{"formula": "tetragonal Lu3O4At", "sg": "P4/mmm, #123", "xc": "DFT (r2SCAN)", "formation energy [eV/atom]": -3.4}
{"formula": "tetragonal Ti2SiBiTe2", "sg": "P-4m2, #115", "xc": "optB88-vdW", "formation energy [eV/atom]": -0.3}
{"formula": "tetragonal ordered In0.25Ga0.5Al0.25Sb", "sg": "P-42m, #111", "xc": "hybrid DFT (HSE06)", "formation energy [eV/atom]": -0.2}
{"formula": "tetragonal Fe5Ge", "sg": "P4/mmm, #123", "xc": "DFT-PBEsol", "remark": "doubtful: it relaxed to a cell whose proportions differ from the given one's by over 8%", "formation energy [eV/atom]": 0.0}